Calculated properties

melt-quenched amorphous 77.3SiO₂–17.2Al₂O₃–5.5La₂O₃ (mol%)
functional: HSE06 hybrid DFT
remark: a learned potential made the glass
calculated band gap (tail states included): 5.887 eV

melt-quenched amorphous Si₀.₅₆Zr₀.₂₄Al₀.₂O₁.₆₂₉N₀.₁₈₁
functional: r²SCAN+rVV10
remark: a learned potential made the glass; this method failed its lab check; its conductivities tend to be low
AF thermal conductivity at 600 K: 1.03 W/(m·K)